Computed values

Crystal & System & Theory & Result \\
\hline
subsurface interstitial B under the Al-terminated RuAl(100) surface & 1.4 B atoms/nm², most stable site 2.15 to 4.3 Å deep & rev-vdW-DF2 & h_B above the clean-surface top atomic plane -4.22 angstrom; nearest B–Al separation 1.96 angstrom; nearest B–Ru separation 2.06 angstrom; net charge on boron (Bader partitioning) -0.98 e \\
B in place of one N atom 4.8 Å below the N-terminated ε-TaN(10-11) surface & - & rev-vdW-DF2 & h_B above the clean-surface top atomic plane -4.76 angstrom; distance of B from the ideal lattice position 0.05 angstrom; nearest B–Ta separation 2.13 angstrom; net charge on boron (Bader partitioning) -1.29 e; largest host-lattice atomic displacement u$_{max}$ 0.07 angstrom \\